Within HSE, Ta on Zr's site next to interstitial O in monoclinic ZrO2 (space group P21/c) (charge 0, spin 1/2, about C1 symmetry, nucleus: Ta with 7 O at 1.94 to 2.31 Å, part of the defect, 3.73 Å from the atom with the most spin) (remark: transition-metal guests' couplings missed their lab check; this charge is never the stable one; the isotropic part lacks core polarization; in a test radical the isotropic part was over 25% off the all-electron value) is found to have an A_dip(¹⁸¹Ta) (A∥ = A_iso + 2A_dip) of -0.20 MHz.
Within PBEsol on HSE06 geometries, Ta on Hf's site next to Y on Zr's site in HfZrO4 (space group Pc) (polar orthorhombic phase, Hf and Zr in alternate (001) planes, charge -1, spin 1/2, about C1 symmetry, nucleus: Ta with 7 O at 1.95 to 2.29 Å, part of the defect and with the most spin) (remark: transition-metal guests' couplings missed their lab check; the orbital term is left out, and may be large; the isotropic part lacks core polarization) is found to have an A_dip(¹⁸¹Ta) (A∥ = A_iso + 2A_dip) of -61.2 MHz.